- CaGeO3 perovskite (Pnma), carriers: electrons: PBEsol, with the gap widened to HSE06's optical dielectric constant ε∞ with the gap opened to match HSE06 4.1, static permittivity εs (HSE06-corrected band gap) 21.6